Calculated properties

compound, system, method, remark, result
gaseous Mo(cod), "name: (1,5-cyclooctadiene)molybdenum", G0W0@ωB97X-D3(BJ)//ωB97X-D3(BJ), not checked against measurements, "binding energy of occupied level 19 (counted from the highest, with levels of like energy grouped) 18.7 eV; binding energy of occupied level 20 (counted from the highest, with levels of like energy grouped) 20.6 eV; binding energy of occupied level 21 (counted from the highest, with levels of like energy grouped) 21.1 eV; binding energy of occupied level 22 (counted from the highest, with levels of like energy grouped) 23.1 eV; binding energy of occupied level 23 (counted from the highest, with levels of like energy grouped) 23.7 eV; binding energy of occupied level 24 (counted from the highest, with levels of like energy grouped) 24.9 eV"
clean (111) surface of platinum, "C atom (in CH3; bonded to 3 H, and to Pt of the surface) of the adsorbed product of the step InMe3 → InMe2* + Me*, adsorbed at an areal density of 0.94/nm²", RPBE ΔSCF on r2SCAN+rVV10 geometries, "its lab check passed, but had no case like this; the program warned about the relaxation's electronic state; the product may have lower forms", "core-level C 1s binding energy (from the Fermi level, calibrated to one measured line) 283.09 eV"
aluminium nitride (AlN), "Sc(Al)–C(N) complex, q = +3", r2SCAN meta-GGA, -, "Bader charge of Al (one atom 2.3 Å from the defect's centre) 2.37 e; Bader charge of N (one atom 2.4 Å from the defect's centre) -1.85 e; Bader charge of Al (one atom 2.5 Å from the defect's centre) 2.38 e; Bader charge of Al (one atom 2.7 Å from the defect's centre) 2.33 e; Bader charge of N (one atom 2.7 Å from the defect's centre) -2.20 e; Bader charge of N (one atom 2.9 Å from the defect's centre, the lower in value of 2 sorts there) -2.39 e"
hydroxyl-covered anatase TiO2(001) with a terminal OH density of 4.7 × 10¹⁴ cm⁻², "surface O atom (bonded to Ti, and to Ti of the adsorbate; accepting an H bond from O; level with the adsorbate-free surface's top heavy atom) beside the adsorbed product of the step O-Ti(NMe2)3* + OH → O-Ti(NMe2)2(OH)* + NMe2 (earlier: Ti(NMe2)4 binds at O-H and loses NMe2 as HNMe2), adsorbed at an areal density of 0.78/nm²", HSE06 ΔSCF on r2SCAN+rVV10 geometries, "its lab check passed, but had no case like this; the real surface's full reconstruction is left out; the product may have lower forms", "core-level O 1s binding energy (from the vacuum level of the adsorbate-free surface, calibrated to one measured line) 535.67 eV; core-level O 1s binding-energy shift (relative to the substrate's own line) -0.09 eV"